Formula	Symmetry	experiment	Theory	Remark	net spin moment [μB per atom]
Ta3BeN	Cmcm	-	r²SCAN	-	0.00
Na₅HoTe₄	Pmmn	-	GGA-PBE	4f moments left out	0.00
TlGaTe2	I4/mcm	-	r2SCAN+rVV10	-	0.00
Zn₃Mn₅O₈	C2	-	GGA-PBE	-	0.31
Rb₅Co₂O₇	Cmce	-	r2SCAN+U	-	0.00
CaIr₄Zn₂Ge₂	I4mm	-	r²SCAN	-	0.00
scheelite-type potassium periodate	-	-	GGA-PBE	-	0.00
V₆Si₂B	P6̄2m	-	r²SCAN	the magnetic order is undecided	0.11
TiH (titanium monohydride)	F4̄3m	-	r²SCAN	-	0.00
NaBe₁₃	Fm3̄c	-	r²SCAN	-	0.00
FeSc₄I₄	Ibam	-	r2SCAN+rVV10	-	0.00
LaIr2B2C	I4/mmm	-	r²SCAN	-	0.00
ThPt₅Ge	R3̄m	-	r²SCAN	-	0.00
LuHgF₃	Pm3̄m	-	r2SCAN+rVV10	-	0.00
Au₂BeGa₂	P3m1	-	r²SCAN	-	0.00
Fe₃Co	P4/mmm	Fe3Co (phase not stated): saturation moment per atom 2.5 μB (approximate peak value of Fe-Co alloys near this composition)	GGA-PBE	-	2.32